According to r2SCAN on HSE06 geometries, a La substitutional on Al adjacent to an Y substitutional on Al (LaAl–YAl) in alpha-aluminium oxide (charge -1, spin 1/2, about C1 symmetry, nucleus: La with 9 O at 2.18 to 3.06 Å, part of the defect, 3.37 Å from the atom with the most spin) (remark: hardly checked against measurements for such a metal; the isotropic part lacks core polarization) has an isotropic ¹³⁹La hyperfine coupling a of 186 MHz and an axial ¹³⁹La hyperfine coupling b (A∥ = a + 2b) of 7.59 MHz.